According to HSE06, interstitial Mo in 4H-SiC in P63mc (4H polytype, charge +3, spin 3/2, about C3v symmetry, nucleus: Si with 4 C at 1.76 to 2.06 Å and 1 Mo at 2.27 Å, 2.27 Å from the atom with the most spin, mean of 3 alike) (remark: the ground state is unsure; the isotropic part lacks core polarization) has a principal ²⁹Si hyperfine value (smallest in size) of 12.7 MHz, a principal ²⁹Si hyperfine value (middle in size) of 13.4 MHz and a principal ²⁹Si hyperfine value (largest in size) of 15.2 MHz.